Calculated properties

With HSE06 (relaxed in HSE06), we obtain for interstitial H in amorphous InGaZnO4 of low density (5.53 g/cm³) (mean over sites, Fermi level at the conduction band minimum, against ½H2) (remark: a learned potential made the glass; not checked against measurements) a charged-state formation energy (q = +1) of -0.54 eV and an E_form at charge -1 (only hydride sites included at charge -1) of 0.80 eV. With r²SCAN+rVV10, we obtain for 1,2,4-triazole adsorbed on Si(100)-(2×1), with one OH and one H on each dimer, and every OH on the same side of the row (associative (non-dissociative) adsorption at 0.85 nm⁻²) a surface distortion energy of 0.16 eV, a deformation energy of the adsorbate of 0.03 eV, an interaction energy between the deformed adsorbate and the deformed surface of -1.02 eV and a nonlocal correlation contribution to the adsorption energy (dispersion) of -0.20 eV.